Calculated properties

- triclinic ZnInAlTeSe₃ (P1): r²SCAN+rVV10 F_vib including zero-point energy at 50 K 29 meV atom⁻¹, F_vib including zero-point energy at 100 K 23 meV atom⁻¹, F_vib including zero-point energy at 200 K 1 meV atom⁻¹, F_vib including zero-point energy at 298 K -32 meV atom⁻¹, F_vib including zero-point energy at 600 K -177 meV atom⁻¹, F_vib including zero-point energy at 1000 K -429 meV atom⁻¹
- MnI2 (P-3m1): r²SCAN+U+rVV10 F_vib including zero-point energy at 50 K 16 meV atom⁻¹, F_vib including zero-point energy at 100 K 8 meV atom⁻¹, F_vib including zero-point energy at 200 K -23 meV atom⁻¹, F_vib including zero-point energy at 298 K -66 meV atom⁻¹, F_vib including zero-point energy at 600 K -242 meV atom⁻¹, F_vib including zero-point energy at 1000 K -536 meV atom⁻¹
- rhombohedral ZnMnSeS (R3m): r²SCAN F_vib including zero-point energy at 50 K 32 meV atom⁻¹, F_vib including zero-point energy at 100 K 28 meV atom⁻¹, F_vib including zero-point energy at 200 K 9 meV atom⁻¹, F_vib including zero-point energy at 298 K -21 meV atom⁻¹, F_vib including zero-point energy at 600 K -156 meV atom⁻¹, F_vib including zero-point energy at 1000 K -393 meV atom⁻¹
- triclinic MgAl₂VO₆ (P1): r²SCAN+U F_vib including zero-point energy at 50 K 83 meV atom⁻¹, F_vib including zero-point energy at 100 K 83 meV atom⁻¹, F_vib including zero-point energy at 200 K 79 meV atom⁻¹, F_vib including zero-point energy at 298 K 69 meV atom⁻¹, F_vib including zero-point energy at 600 K 6 meV atom⁻¹, F_vib including zero-point energy at 1000 K -131 meV atom⁻¹
- Mn3In2Cl8 (C2/m): r²SCAN+U+rVV10 F_vib including zero-point energy at 50 K 24 meV atom⁻¹, F_vib including zero-point energy at 100 K 18 meV atom⁻¹, F_vib including zero-point energy at 200 K -8 meV atom⁻¹, F_vib including zero-point energy at 298 K -44 meV atom⁻¹, F_vib including zero-point energy at 600 K -201 meV atom⁻¹, F_vib including zero-point energy at 1000 K -467 meV atom⁻¹
- monoclinic LiYb₂Cl₅ (C2/c): r²SCAN F_vib including zero-point energy at 50 K 27 meV atom⁻¹, F_vib including zero-point energy at 100 K 22 meV atom⁻¹, F_vib including zero-point energy at 200 K 0.0 meV atom⁻¹, F_vib including zero-point energy at 298 K -34 meV atom⁻¹, F_vib including zero-point energy at 600 K -179 meV atom⁻¹, F_vib including zero-point energy at 1000 K -432 meV atom⁻¹
- NiWO4 (P2/c): r²SCAN+U F_vib including zero-point energy at 50 K 73 meV atom⁻¹, F_vib including zero-point energy at 100 K 72 meV atom⁻¹, F_vib including zero-point energy at 200 K 64 meV atom⁻¹, F_vib including zero-point energy at 298 K 49 meV atom⁻¹, F_vib including zero-point energy at 600 K -31 meV atom⁻¹, F_vib including zero-point energy at 1000 K -191 meV atom⁻¹
- BaMnSi2S6 (C2/c): r²SCAN F_vib including zero-point energy at 50 K 44 meV atom⁻¹, F_vib including zero-point energy at 100 K 41 meV atom⁻¹, F_vib including zero-point energy at 200 K 25 meV atom⁻¹, F_vib including zero-point energy at 298 K 0.0 meV atom⁻¹, F_vib including zero-point energy at 600 K -117 meV atom⁻¹, F_vib including zero-point energy at 1000 K -330 meV atom⁻¹